Simulation summary

Formula & Symmetry & Case & Functional & Remark & Result & measured \\
\hline
Pt3S2Se2Te2 & Cm & neutral Se vacancy (site 2 of 2), 36-atom cell, from the pure elements & PET-MAD-S 1.6 (machine-learned potential) & doubtful: it includes the strain energy of another functional's geometry & E_form 2.01 eV & - \\
rhombohedral Al8Mn5 & - & Al-site Ru (Ru_Al) (next to 8 Al and 3 Mn), 1-in-16 replacement & hybrid DFT (HSE06) & - & substitution energy E_sub -1.91 eV & - \\
Fe2CoNi4 & I4/mmm & (110) surface, 5.2 Å film & DFT (r2SCAN) & - & surface energy σ 2.49 J/m^2 & - \\
rosiaite-type manganese(II) antimonate & - & Sb-site Bi (Bi_Sb), with 25% bismuth & DFT (PBEsol) & doubtful: the moment doesn't fit the electron count, so bands are partly filled on this k-mesh & total magnetization of the cell 9.892 μ_B; maximum atom-resolved spin moment 4.188 μ_B & - \\
Ca2CuNi3Si2 & P3m1 & neutral missing Si atom (V_Si) (next to 3 Cu and 3 Ni), vs. pure elements, 32 atoms/cell & SevenNet-0 (machine-learned potential) & - & E_form 2.61 eV & - \\
BaYIn2 & P4/mmm & (110) surface, 8.3 Å film & DFT (PBEsol) & - & surface energy σ 0.68 J/m^2 & - \\
2H-CuO2Y & P6_3/mmc & Y-site Lu (Lu_Y), 1-in-8 replacement & vdW-DF-cx & - & calculated width of the largest electronic gap close to EF 2.695 eV; calculated HOMO-LUMO gap 2.695 eV & undoped CuO2Y (phase not stated): optical gap 3.5 eV \\
C2Nb2Zr & - & thin film exposing the (100) face, ~10 Å thick, indexed on the ordered crystal's axes, outermost C replaced by Ge & DFT (r2SCAN) & - & density of states N(E) averaged over approximately EF ± 0.2 eV 0.550 states/eV per atom & - \\
ordered WVS2.5Te1.5 & Pm & - & rev-vdW-DF2 & - & E_f -0.66 eV/atom & - \\
KO8P2Sb & R-3 & - & DD-RSH-CAM & - & calculated width of the largest electronic gap close to EF 8.078 eV; calculated HOMO-LUMO gap 8.078 eV & - \\
CuIn5Se8 & C2 & neutral missing In atom (V_In) (site 2 of 4), 28-site supercell & PBEsol+D3 & doubtful & total magnetization of the cell 0.499 μ_B; maximum atom-resolved spin moment 0.126 μ_B & - \\
CuIn5Y & P4/mmm & neutral Cu-on-In antisite defect (Cu_In) (12-fold site), 28-site supercell & DFT (r2SCAN) & - & average outward relaxation of the first-neighbor shell around the defect -0.087 Å; maximum host-atom displacement 0.149 Å & - \\